Calculated properties

bare α-Al2O3 (0001) substrate, C atom (bonded to 4 F) of intact adsorbed CF4, 0.73 nm⁻² coverage / r²SCAN on r²SCAN+rVV10 geometries (remark: less sure, as electrons probably drifted into a level that the hole pulls down) / Bader charge of C (with the core hole, counting its charge) 1.50 e / adsorbate's gain of Bader electrons with the core hole (which overstates the charge transfer) 0.21
Ir(111) slab with a p(2×2) array of O adatoms in threefold fcc positions (¼ monolayer), C atom (in C4O4W; bonded to O and W, and to Ir of the surface) of reacted W(CO)6 (split into C4O4W (on Ir and O) and 2 × CO (on Ir)), 0.98 nm⁻² coverage / r²SCAN on r²SCAN+rVV10 geometries (remark: other products may be lower) / Bader charge of C (ground state) 0.77 e / Bader charge of C (with the core hole, counting its charge) 0.09 e / adsorbate's gain of Bader electrons with the core hole (which overstates the charge transfer) 1.01